hexagonal TaSi₂(101̄0)/tetragonal CuGaSe₂(110) contact by r2SCAN+rVV10 with HSE06 band edges (remark: this method failed a lab check: a barrier's change between two metals on one substrate) → electron barrier 0.53 eV, hole barrier 0.83 eV
cubic Sc₃InN(110)/orthorhombic YBO₃(100) contact by r2SCAN+rVV10 with HSE06 band edges (remark: this method failed a lab check: a barrier's change between two metals on one substrate) → electron barrier 2.27 eV, hole barrier 4.85 eV
CdTe(110)/PdSn interface by r2SCAN with HSE06 band edges (remark: this method failed its lab check) → electron barrier 0.42 eV, hole barrier 0.83 eV
Si(111)/Y₅Si₃ interface, with interfacial C by r2SCAN with HSE06 band edges (remark: this method failed its lab check) → electron barrier 0.35 eV, hole barrier 0.77 eV
SiGe(110)/WSi₂ interface by r2SCAN with HSE06 band edges → electron barrier 0.71 eV, hole barrier 0.32 eV
β-Ga₂O₃(001)/TaB interface by r2SCAN with HSE06 band edges (remark: this method failed its lab check) → electron barrier -0.05 eV, hole barrier 4.23 eV
Nb(110)/ScN(001) (rock salt type) interface by r2SCAN+rVV10 with HSE06 band edges → electron barrier -0.48 eV
Pm-3m FeCo(110) on Cmcm InPO4(112) by r2SCAN+rVV10 with HSE06 band edges (remark: this method failed a lab check: a barrier's change between two metals on one substrate) → electron barrier 1.29 eV, hole barrier 3.24 eV